| Crystal | Symmetry | Case | Functional | Remark | Result |
|---|---|---|---|---|---|
| AlN(10-10), with one NH2 on each top Al and one H on each top N | - | band of the N-H stretch of weakly hydrogen-bonded NH bonded to Al and Hf (one mode per cell) at the reacting site after the step N-H* + Hf(NEtMe)4 → N-Hf(NEtMe)3* + HNEtMe, 0.9 nm² cell | r2SCAN+rVV10 | noisy force constants; the product may have lower forms | harmonic wavenumber 3401 cm-1; harmonic wavenumber with D in place of H 2480 cm-1 |
| OH-covered monoclinic HfO2(-111) (2.3 terminal OH nm⁻², 2.3 bridging OH nm⁻²) | - | band of the O-H stretch of hydrogen-bonded OH bonded to two Hf (one mode per cell) at the reacting site after the step O-H* + RuCp2 → O-Ru(C5H5)* + CpH, computational cell 1.3 nm² in area | r2SCAN+rVV10 | such values missed their lab check in r2SCAN+rVV10; the product may have lower forms | harmonic wavenumber 3275 cm-1; harmonic wavenumber with D in place of H 2387 cm-1 |
| 4H-silicon carbide | P63mc, #186 | Al-B pair (Al_Si–B_C), 4H polytype, charge +4, C3v symmetry, local vibrational mode: the 2nd highest of 2, mostly of atoms other than the defect's B, in a phonon gap | PBEsol at r2SCAN's lattice | its lab check passed, but had no case like this | harmonic wavenumber 664 cm-1 |
| (0001) face of beta-Si3N4 carrying 6.0 NH2 sites and 6.0 NH sites per nm² | - | band of the antisymmetric Si-O stretch of O bonded to C and Si (mixed with the skeletal bend at Si bonded to C, N and two O; one mode per cell) at the reacting site after the step N-H* + Si(nPr)(OMe)3 → N-Si(nPr)(OMe)2* + MeOH, computational cell 1.5 nm² in area | rev-vdW-DF2 | such values missed their lab check in r2SCAN+rVV10; the product may have lower forms | harmonic wavenumber 800 cm-1 |